{"compound": "YIn intermetallic", "space_group": "Pm-3m", "system": "lattice fixed to that of YAg", "method": "vdW-DF2", "electronic DOS in a window of about ±0.2 eV centered on the Fermi energy [states/eV per atom]": 0.498, "mean Fermi velocity ⟨vF⟩ [10⁵ m/s]": 3.946}
{"compound": "MoGaOBr4", "space_group": "C2", "system": "on the lattice of MoGaOCl4", "method": "HSE06", "maximum local spin moment [μ_B]": 0.500}
{"compound": "Sn2GeSi", "space_group": "R3m", "system": "+3% (0001) biaxial strain, out-of-plane dimension fixed", "method": "r²SCAN", "E_strained − E_unstrained [meV per atom]": 20.88, "⟨σ∥⟩ (tension positive) [GPa]": 3.858}
{"compound": "potassium telluride (K2Te)", "space_group": "Fm-3m", "system": "+1.5% uniaxial strain parallel to [001]", "method": "LDA", "calculated Eg [eV]": 2.14}
{"compound": "NbZrN", "space_group": "P4/nmm", "method": "vdW-DF3-opt2", "atomic volume [Å³ per atom]": 14.7}
{"compound": "Ga3AlP2As2", "space_group": "Fmm2", "system": "shear strain of +1.8% between the [010] and [001] directions", "method": "r²SCAN", "remark": "without LO-TO splitting", "highest optical phonon frequency at Γ [cm^-1]": 418}
{"compound": "strontium yttrium scandium telluride (SrYScTe4)", "space_group": "P2/m", "system": "+2.4% (001) biaxial strain, out-of-plane dimension fixed", "method": "HSE06", "calculated lowest direct band-gap energy E_dir [eV]": 1.425, "E_strained − E_unstrained [meV per atom]": 10.61, "⟨σ∥⟩ (tension positive) [GPa]": 1.877}
{"compound": "ZrTiS6", "space_group": "Pm", "system": "+1.8% shear strain between [010] and [001]", "method": "optB86b-vdW", "E_strained − E_unstrained [meV per atom]": 0.413, "τ [GPa]": 0.372}
{"compound": "Al2PN", "space_group": "P-4m2", "method": "r²SCAN", "atomic volume [Å³ per atom]": 14.8}
{"compound": "InGa6P5As2", "space_group": "R3m", "method": "r²SCAN+rVV10", "remark": "doubtful: it includes the strain energy of another functional's geometry", "heat of formation [eV atom⁻¹]": -0.44}
{"compound": "mercury cadmium oxide (HgCd3O4)", "space_group": "Pmmm", "method": "PBEsol", "remark": "without LO-TO splitting", "highest optical phonon frequency at Γ [cm^-1]": 381}
{"compound": "Mg3Cu2Pb intermetallic", "space_group": "P4/mmm", "method": "PET-OMAD-S (machine-learned potential)", "softest optical mode frequency at q = 0 (negative if unstable) [cm^-1]": 46.67}